Computed values

| Crystal | Space group | System | Functional | Remark | Result |
|---|---|---|---|---|---|
| tetragonal CuBS2 | I-42d | phosphorus at the sulfur position (P_S) | r²SCAN with HSE06 band edges | - | no-phonon line energy for electron trapping by the defect in charge state 0 1.61 eV; reorganization energy for electron capture by the q = 0 defect 0.09 eV; vertical emission energy for radiative electron capture by the 0 state 1.52 eV; emission linewidth at 300 K for electron capture by the 0 charge state 0.16 eV |
| YCrTeO6 | P-31c | (10-10) surface, ending in Cr (out of CrTe) over half a plane of O, half a plane of O, Te (out of CrTe) and Y2O4, from the bulk band edges | r²SCAN+U | - | conduction band minimum below the vacuum level 2.6 eV |
| trigonal PdAs2O6(10-10) | P-31m | 2 O termination above As, from the bulk band edges | DFT-r2SCAN | - | ionization potential (IP) 9.3 eV |
| orthorhombic KCuS | Pnma | potassium vacancy (V_K), at the chemical potential limit most favorable to the defect | r²SCAN+rVV10 with HSE06 band edges | further charges may be stable | formation energy ΔEf with the Fermi level at the center of the bandgap 1.24 eV |
| molybdite (MoO3) | - | chromium at the molybdenum position (Cr_Mo) | DD-RSH-CAM | - | (-/2-) double acceptor level above the valence band 4.54 eV; (-/2-) double acceptor level below the conduction band 0.14 eV |
| ZrO2 | P21/c | V migration by the interstitial mechanism, monoclinic, charge +5 | DFT-r2SCAN | - | migration barrier along [1 0 1] 2.22 eV; migration barrier ΔEm in all three dimensions (upper limit) 2.67 eV |
| KGaH4 | Pnma | Ba on K's site, in equilibrium with the phases into which the crystal would decompose | r²SCAN with HSE06 band edges | - | formation energy at the VBM for charge state +1 -3.49 eV; formation energy at the VBM for charge state 0 1.68 eV; formation energy at the VBM for charge state -1 6.38 eV; formation energy at the VBM for charge state -2 12.76 eV; formation energy at the VBM for charge state -3 18.53 eV |
| trigonal Mn2TiO6(10-11) | P-31m | O termination above O and Mn | r²SCAN+U | - | outward relaxation of surface O atoms relative to the slab center -0.03 Å |